Simulation summary

Calculations on ordered HfTe0.75Se1.25 [Pm, no. 6] with r2SCAN yield a Hf-site bond length averaged over the 6 nearest neighbours of 2.745 Å.

With r2SCAN, we obtain for ScHfFeGe2 [C2/m, no. 12] a Hf-site bond length averaged over the 6 nearest neighbours of 2.843 Å.

With r2SCAN, we obtain for ZrHf2GeO8 [Cm, no. 8] a Hf-site bond length averaged over the 6 nearest neighbours of 2.059 Å.

With HSE06+D3, we obtain for Hf2Pt3SSe9 [Cm, no. 8] a Hf-site bond length averaged over the 6 nearest neighbours of 2.632 Å.

Calculations on In2MnHf2S6 [C2/m] with PBEsol yield a Hf-site bond length averaged over the 6 nearest neighbours of 2.528 Å.